Calculated properties

r2SCAN on r2SCAN+rVV10 geometries gives a surface Ru atom (bonded to 9 Ru, and to 2 C of the adsorbate; 0.2 Å above the adsorbate-free surface's top heavy atom) beside the adsorbed product of the step Ru(dmbd)(CO)3 → Ru(dmbd)(CO)2* + CO* (dmbd = 2,3-dimethylbutadiene) on bare (0001)-oriented ruthenium surface (adsorbed at an areal density of 0.99/nm²) (remark: the product may have lower forms) a Bader charge of Ru (ground state) of 0.17 e and a Bader charge of Ru (with the core hole, counting its charge) of -0.14 e.